Simulation summary

r²SCAN predicts that MoAl (No. 227) has a Re(ε) at 633 nm of -7.3 and an ε″(633 nm) of 20.
r²SCAN gives TbMgSn (No. 139) a Re(ε) at 633 nm of 6.3 and an ε″(633 nm) of 15.
r²SCAN gives CaPdCu2Ga4 (R-3m) a Re(ε) at 633 nm of -3.3 and an ε″(633 nm) of 12.
r²SCAN gives BaZn2 (No. 12) a Re(ε) at 633 nm of -6.3 and an ε″(633 nm) of 15.
r²SCAN gives PrRuSn (Pnma) a Re(ε) at 633 nm of 5.6 and an ε″(633 nm) of 16.
r²SCAN gives Ba2AgZn3 (No. 69) a Re(ε) at 633 nm of -12 and an ε″(633 nm) of 9.6.
r²SCAN+rVV10 gives CaLa2Se3 (Immm) a Re(ε) at 633 nm of 1.4 and an ε″(633 nm) of 2.8.
r²SCAN+rVV10 predicts that Sr4Ag3Bi8 (No. 115) has a Re(ε) at 633 nm of -7.1 and an ε″(633 nm) of 5.0.